ordered Hg0.375Zn0.625S0.125Se0.875 (No. 6), neutral point defect S_i, 32-site supercell / HSE / computed widest gap in the density of states around EF 1.275 eV / computed highest occupied to lowest unoccupied eigenvalue gap 1.275 eV
Y2CrMnO6 (P21/c), neutral Y vacancy, 40-atom cell / GGA-PBEsol (remark: not the ground state) / cell spin magnetic moment 25 μB / largest local spin magnetic moment μ_spin 2.937 μB